DFT results

Task: estimate the HSE06 ΔSCF on r2SCAN geometries result for an O atom (of a hydroxyl; neighbours Ga at 1.92 Å (which has 4 O), Ga at 2.12 Å (5 O), Zn at 2.28 Å (5 O); H at 1.014 Å; 1.01 Å from the defect) at interstitial H (charge -1; as a hydroxyl; nearest metals Ga at 2.5 Å, Ga at 2.6 Å, Zn at 2.6 Å, In at 2.7 Å and Ga at 2.8 Å) in amorphous InGaZnO$_{4}$ generated with a cooling rate of 270 K/ps (remark: a learned potential made the glass; it may ionize in a larger cell; metals trap two of the electrons, and in HSE06 such forms are almost never as stable as charge +1; includes a lasting rearrangement of the glass; without the cell's charged background, about 0.2 eV higher per unit of positive charge).
Answer: core-level O 1s binding-energy shift (relative to its element's mean in the defect-free film) 2.12 eV

Task: estimate the PBEsol ΔSCF on r2SCAN+rVV10 geometries result for an O atom (bonded to C and Si of the surface; accepting an H bond from O) of reacted atomic O (turned into CH3O (with CH3 from the slab, on Si)) on α-cristobalite SiO2(101) with 2.4 OSiMe3 and 2.4 OH per nm² (coverage 0.61 per nm²) (remark: not checked against measurements; one of several forms of this termination; other products may be lower).
Answer: core-level O 1s binding-energy shift (relative to O bonded to 2 H in gaseous H2O) -2.47 eV